With TM, we obtain for TiNbWRu3 (P4mm) a near-Fermi-level density of states (DOS, window half-width ≈ 0.2 eV) of 0.929 states/eV per atom.
With PBEsol, we obtain for Co3V2 (Cmcm, orthorhombic) a bulk modulus K of 239 GPa.